Computed values

| compound | case | theory | remark | log₁₀ kub (s⁻¹), upper bound at T = 300 °C and p(N2) = 100 Pa |
|---|---|---|---|---|
| gas-phase reaction CH3N(CH3)CH2CH2NCH2 → CH3N(CH2)CH3 + CH2NCH2 | - | a collision-limit estimate on CCSD(T)//PBE0-D3(BJ) with Lindemann falloff | not checked against measurements | -6.3 |
| gas-phase reaction Al(CH2CHCH2)I2 → Al(CH2CHCH2)I + I | - | a collision-limit estimate on CCSD(T)//PBE0-D3(BJ) with Lindemann falloff | not checked against measurements | -13.7 |
| the gas-phase reaction NHCHCHNH → NHCHCNH + H | - | a collision-limit estimate on ωB97M-V//PBE0-D3(BJ) with Lindemann falloff | not checked against measurements | -18.5 |
| the gas-phase reaction AlH2(dmap) → AlH2 + dmap | dmap: 1-dimethylamino-2-propoxide | a collision-limit estimate on ωB97M-V//PBE0-D3(BJ) with Lindemann falloff | not checked against measurements | -33.2 |
| the gas-phase reaction Al(C2H5)2Cl → Al(C2H5)(CH2)Cl + CH3 | - | a collision-limit estimate on CCSD(T)//PBE0-D3(BJ) with Lindemann falloff | not checked against measurements | -11.8 |
| the gas-phase reaction Al(EtCp)(CH3)2 → Al(CH3)2 + EtCp | - | a collision-limit estimate on CCSD(T)//PBE0-D3(BJ) with Lindemann falloff | not checked against measurements | -10.2 |
| gas-phase reaction WO2Br → WO2 + Br | - | a collision-limit estimate on r²SCAN-D4//PBE0-D3(BJ) with Lindemann falloff | not checked against measurements | -24.7 |
| gas-phase reaction NiCl2 → NiCl + Cl | - | a collision-limit estimate on PBE0-D3(BJ) with Lindemann falloff | not checked against measurements | -22.8 |
| the gas-phase reaction AlH(CH3)Cl → AlH(CH3) + Cl | - | a collision-limit estimate on ωB97M(2)//PBE0-D3(BJ) with Lindemann falloff | not checked against measurements | -29.9 |
| the gas-phase reaction Al(hfac)I2 → AlI2 + hfac | hfac: hexafluoroacetylacetonate | a collision-limit estimate on CCSD(T)//PBE0-D3(BJ) with Lindemann falloff | not checked against measurements | -28.7 |
| the gas-phase reaction SiI3N(C(CH3)(NCH(CH3)2))(CH(CH3)2) → SiI3N(C(CH3)(NCH(CH3)2))(CHCH3) + CH3 | - | a collision-limit estimate on r²SCAN-D4//PBE0-D3(BJ) with Lindemann falloff | not checked against measurements | -5.9 |
| gas-phase reaction Ru(EtCp)2 → Ru(cyclo[C(CH2)CHCHCHCH])(EtCp) + CH3 | - | a collision-limit estimate on ωB97M-V//PBE0-D3(BJ) with Lindemann falloff | not checked against measurements | -11.7 |
| the gas-phase reaction MoO2Br2 → MoO2Br + Br | - | a collision-limit estimate on PBE0-D3(BJ) with Lindemann falloff | not checked against measurements | -16.1 |
| gas-phase reaction Al(CH2CHCH2)(C2H5)2 → AlH(CH2CHCH2)(C2H5) + C2H4 | - | transition-state theory on CCSD(T)//PBE0-D3(BJ) with Lindemann falloff | the same calculation in ωB97M-V missed its lab check on main-group rates; a bond opens before this saddle, over an unknown barrier | 0.5 |
| gas-phase reaction Al(N(CH3)2)2(MeCp) → Al(N(CH3)2)2 + MeCp | - | a collision-limit estimate on r²SCAN-D4//PBE0-D3(BJ) with Lindemann falloff | not checked against measurements | -5.8 |
| gas-phase reaction Al(CH3)F2 → Al(CH3)F + F | - | a collision-limit estimate on r²SCAN-D4//PBE0-D3(BJ) with Lindemann falloff | not checked against measurements | -41.7 |
| gas-phase reaction SiHCl3 → SiCl3 + H | - | a collision-limit estimate on PBE0-D3(BJ) with Lindemann falloff | not checked against measurements | -17.6 |
| gas-phase reaction MoOBr4 → MoOBr3 + Br | - | a collision-limit estimate on ωB97M(2)//PBE0-D3(BJ) with Lindemann falloff | not checked against measurements | 2.1 |
| the gas-phase reaction SiBr2(CH3)2 → SiBr(CH3)2 + Br | - | a collision-limit estimate on ωB97M-V//PBE0-D3(BJ) with Lindemann falloff | not checked against measurements | -19.4 |
| gas-phase reaction MoOCl2 → MoOCl + Cl | - | a collision-limit estimate on r²SCAN-D4//PBE0-D3(BJ) with Lindemann falloff | not checked against measurements | -25.8 |
| gas-phase reaction cyclo[C(CH3)CH2CH2CH2CH] → cyclo[C(CH3)CH2CH2CHCH] + H | - | a collision-limit estimate on CCSD(T)//PBE0-D3(BJ) with Lindemann falloff | not checked against measurements | -15.3 |
| the gas-phase reaction AlH2(iPr-amd) → AlH2 + iPr-amd | iPr-amd: N,N'-diisopropylacetamidinate | a collision-limit estimate on CCSD(T)//PBE0-D3(BJ) with Lindemann falloff | not checked against measurements | -26.9 |
| the gas-phase reaction cod → cyclo[CH2CH2CHCHCH2CHCHCH] + H | cod: 1,5-cyclooctadiene | a collision-limit estimate on ωB97M-V//PBE0-D3(BJ) with Lindemann falloff | not checked against measurements | -15.1 |
| gas-phase reaction Al(CH2CHCH2)(C2H5)2 → Al(CH2CHCH2)(C2H5) + C2H5 | - | a collision-limit estimate on ωB97M-V//PBE0-D3(BJ) with Lindemann falloff | not checked against measurements | -9.3 |
| the gas-phase reaction Al(N(CH3)2)Cl2 → Al(CH3NCH2)Cl2 + H | - | a collision-limit estimate on r²SCAN-D4//PBE0-D3(BJ) with Lindemann falloff | not checked against measurements | -15.2 |
| gas-phase reaction SiI3OCH(CH2N(CH3)2)(CH3) → SiI2OCH(CH2N(CH3)2)(CH3) + I | - | a collision-limit estimate on CCSD(T)//PBE0-D3(BJ) with Lindemann falloff | not checked against measurements | -6.3 |
| the gas-phase reaction SiH3F → SiH2F + H | - | a collision-limit estimate on CCSD(T)//PBE0-D3(BJ) with Lindemann falloff | not checked against measurements | -21.8 |
| gas-phase reaction TiCpCl3 → TiCpCl2 + Cl | - | a collision-limit estimate on ωB97M(2)//PBE0-D3(BJ) with Lindemann falloff | not checked against measurements | -15.9 |
| gas-phase reaction Ir(EtCp)(chd) → Ir(cyclo[C(CH2)CHCHCHCH])(chd) + CH3 | chd: 1,3-cyclohexadiene | a collision-limit estimate on PBE0-D3(BJ) with Lindemann falloff | not checked against measurements | -10.7 |
| gas-phase reaction Al(CH3CH(CH2)CH3)2(acac) → Al(CH3CH(CH2)CH3)(acac) + CH3CH(CH2)CH3 | acac: acetylacetonate | a collision-limit estimate on CCSD(T)//PBE0-D3(BJ) with Lindemann falloff | not checked against measurements | -7.0 |
| gas-phase reaction SiCl(CH3)3 → SiCl(CH2)(CH3)2 + H | - | a collision-limit estimate on ωB97M-V//PBE0-D3(BJ) with Lindemann falloff | not checked against measurements | -21.3 |
| gas-phase reaction SiCl3F → SiCl2F + Cl | - | a collision-limit estimate on PBE0-D3(BJ) with Lindemann falloff | not checked against measurements | -24.9 |